{"compound": "Bi1 Hg1 I1 Te1", "space_group": "P3m1, No. 156", "method": "r2SCAN shifted to the HSE06 gap+SOC", "refractive index at 589 nm (across c)": 3.76, "refractive index at 589 nm (along c)": 4.21}
{"compound": "Ac1 H2 Np1 O6", "space_group": "P-1, No. 2", "method": "r2SCAN shifted to the HSE06 gap+SOC", "refractive index at 589 nm (at 55° from c)": 1.83, "refractive index at 589 nm (at 27° from a)": 2.06, "refractive index at 589 nm (at 54° from c)": 2.10}
{"compound": "α-PdCl2", "space_group": "Pnnm", "method": "r2SCAN+rVV10 shifted to the HSE06 gap", "refractive index at 589 nm (along a)": 1.97, "refractive index at 589 nm (along b)": 2.44, "refractive index at 589 nm (along c)": 2.58, "measured": "refractive index 2.145 (PdCl2 type, at 589 nm, least principal value), refractive index 2.17 (PdCl2 type, at 589 nm, middle principal value)"}
{"compound": "CH5N5O6PbS", "space_group": "P-1, No. 2", "method": "r2SCAN+rVV10 shifted to the HSE06 gap", "refractive index at 589 nm (at 26° from b)": 1.76, "refractive index at 589 nm (at 34° from c)": 1.91, "refractive index at 589 nm (at 38° from a)": 1.93}
{"compound": "Na4Cu(P3O9)2·4H2O", "space_group": "P-1, No. 2", "method": "r2SCAN shifted to the HSE06 gap", "refractive index at 589 nm (at 52° from b)": 1.49, "refractive index at 589 nm (at 41° from b)": 1.50, "refractive index at 589 nm (at 28° from c)": 1.52}
{"compound": "As1 La4 N2 Te2", "space_group": "C2/m, No. 12", "method": "r2SCAN+rVV10 shifted to the HSE06 gap", "refractive index at 589 nm (perpendicular to the ab plane)": 2.40, "refractive index at 589 nm (along b)": 2.69, "refractive index at 589 nm (along a)": 3.06}
{"compound": "Ba1 Ca2 Cl8 Mg1", "space_group": "P2/m, No. 10", "method": "r2SCAN+rVV10 shifted to the HSE06 gap", "refractive index at 589 nm (at 13° from a)": 1.69, "refractive index at 589 nm (at 14° from c)": 1.70, "refractive index at 589 nm (along b)": 1.72}
{"compound": "Cl5 Na2 Y1", "space_group": "Cmcm, No. 63", "method": "r2SCAN+rVV10 shifted to the HSE06 gap", "refractive index at 589 nm (along a)": 1.60, "refractive index at 589 nm (along b)": 1.62, "refractive index at 589 nm (along c)": 1.64}
{"compound": "C22H16N2O", "space_group": "P1, No. 1", "method": "r2SCAN+rVV10 shifted to the HSE06 gap", "refractive index at 589 nm (at 28° from a)": 1.87, "refractive index at 589 nm (at 23° from c)": 1.89, "refractive index at 589 nm (at 31° from b)": 1.98}
{"compound": "Bi(IO3)3", "space_group": "P21/c", "method": "r2SCAN shifted to the HSE06 gap", "refractive index at 589 nm (along b)": 2.13, "refractive index at 589 nm (at 10° from c)": 2.16, "refractive index at 589 nm (at 35° from a)": 2.25}
{"compound": "F6 Mg1 Mn1 Ni1", "space_group": "P-31c, No. 163", "method": "r2SCAN+U shifted to the HSE06 gap", "refractive index at 589 nm (across c)": 1.50, "refractive index at 589 nm (along c)": 1.48}
{"compound": "Al1 Bi1 O3", "space_group": "I4/mcm, No. 140", "method": "r2SCAN shifted to the HSE06 gap+SOC", "refractive index at 589 nm (across c)": 2.91, "refractive index at 589 nm (along c)": 2.82}
{"compound": "Sr2MnS2F2", "space_group": "P-4m2", "method": "r2SCAN shifted to the HSE06 gap", "refractive index at 589 nm (across c)": 2.10, "refractive index at 589 nm (along c)": 2.00}
{"compound": "Cs1 Sm1 Te2", "space_group": "R-3m, No. 166", "method": "r2SCAN+rVV10 shifted to the HSE06 gap", "refractive index at 589 nm (across c)": 2.86, "refractive index at 589 nm (along c)": 2.62}
{"compound": "X1-yttrium oxyorthosilicate", "method": "r2SCAN shifted to the HSE06 gap", "refractive index at 589 nm (at 28° from a)": 1.83, "refractive index at 589 nm (along b)": 1.84, "refractive index at 589 nm (at 44° from c)": 1.85, "measured": "Y2SiO5 (C2/c): refractive index 1.8 (at 420 nm, at emission peak wavelength)"}
{"compound": "ordered Mg0.2Cd0.8Se", "space_group": "I-4, No. 82", "method": "r2SCAN+rVV10 shifted to the HSE06 gap", "refractive index at 589 nm (across c)": 2.67, "refractive index at 589 nm (along c)": 2.68}